Calculated properties

Task: estimate the HSE06 result for interstitial Mg in α-GeSe (space group No. 62) (remark: the guest may have taken a host atom's site; this charge state isn't settled).
Answer: nearest-neighbour Mg–Se distance, charge state 0 2.47 angstrom

Task: estimate the HSE06 result for a Mg-for-Cd substitution in cadmoselite (CdSe).
Answer: nearest-neighbour Mg–Se distance, charge state 0 2.57 angstrom and off-center displacement of Mg (charge state 0) 0.01 angstrom

Q: What does HSE06 give for Mg substitutional at the Sn site of freestanding single-layer 1T-SnSe₂ (remark: r2SCAN+rVV10 and HSE06 give different structures; such sites, shapes and spins missed their lab check)?
A: The nearest-neighbour Mg–Se distance in charge state -1 is 2.66 angstrom and the Mg Bader charge, charge state -1 is 1.65 e.